formula; space group; theory; calculated density [g/cc]; energy relative to competing phases [meV/atom]; atomization energy per atom [eV atom⁻¹]; DOS at the Fermi level [per eV per atom]
YSc2Ge; P21/m; r2SCAN; 4.39; 34; 4.62; 0.65
LaCrC2 (lanthanum chromium carbide); P63/mmc, no. 194; r2SCAN; 6.63; 183; 5.74; 0.46